Computed values

With GGA-PBE, we obtain for Li2SnO3 in C2/c a volume of 10.1 Å³ per atom.
Calculations on monoclinic HfTi3N4 in C2/m, No. 12 with r²SCAN yield a volume of 10.1 Å³ per atom.